MnRh3 (Pmmn, No. 59) / r2SCAN / minimum Mn–Rh interatomic distance: 2.68 Å / first-neighbor distance r(Rh–Rh): 2.68 Å
Pd3In2P (Cmcm, No. 63) / r2SCAN / minimum Pd–P interatomic distance: 2.39 Å / minimum Pd–In interatomic distance: 2.78 Å
MgAgZnGa2 (Cmcm, No. 63) / r2SCAN / minimum Zn–Ga interatomic distance: 2.60 Å / minimum Ag–Zn interatomic distance: 2.66 Å / minimum Mg–Zn interatomic distance: 2.72 Å
Ti2Pd2Cu3 (C2/m, No. 12) / r2SCAN / first-neighbor distance r(Cu–Cu): 2.52 Å / minimum Ti–Pd interatomic distance: 2.65 Å
BaSrAs (P21/m, No. 11) / r2SCAN+rVV10 / minimum Sr–As interatomic distance: 3.09 Å / minimum Ba–As interatomic distance: 3.21 Å
YMnCoSi2 (I-4m2, No. 119) / r2SCAN / minimum Co–Si interatomic distance: 2.36 Å / minimum Mn–Si interatomic distance: 2.36 Å / minimum Y–Si interatomic distance: 3.00 Å
SrN2I2 (C2/m, No. 12) / r2SCAN+rVV10 / first-neighbor distance r(N–N): 1.09 Å / minimum Sr–I interatomic distance: 3.28 Å
Zr4BiSb (I4mm, No. 107) / r2SCAN / minimum Zr–Sb interatomic distance: 2.93 Å / first-neighbor distance r(Zr–Zr): 2.95 Å / minimum Zr–Bi interatomic distance: 3.00 Å